DFT results

| Compound | Case | Functional | Remark | Result |
|---|---|---|---|---|
| porous OSG low-k dielectric (SiCOH) with Si:CH3 = 3:2 (represented by Si27C18O45H54) | reaction Si-CH3 + HF → Si-F + CH4 of one molecule with one Si-CH3 bond, one representative 1.83 Å Si–C bond, first shell of attacked Si: 3 O + 1 C, of leaving C: 3 H + 1 Si at 110°, 110° and 112° from the bond, values at the reaction saddle point | r2SCAN+rVV10 | the glass is a bond-switching model | Bader charge of the attacked Si 3.21 e; Bader charge of the leaving C -0.71 e; Bader charge of the molecule's F -0.79 e; Bader charge of the transferred H 0.48 e |
| amorphous Si36N22C28H54 (SiCN:H, [H] = 39 at.%) | reaction Si-CH3 + H2O → Si-OH + CH4 of one molecule with one Si-CH3 bond, precursor complex at one representative site, r(Si–C) = 1.86 Å, first shell of attacked Si: 2 N + 2 C, of leaving C: 3 H + 1 Si, at 110°, 110° and 113° from the C–Si bond | r2SCAN+rVV10 | the glass is a bond-switching model | Bader charge of the attacked Si 2.97 e; Bader charge of the leaving C -0.76 e; Bader charge of the molecule's O -1.26 e; Bader charge of the transferred H 0.63 e |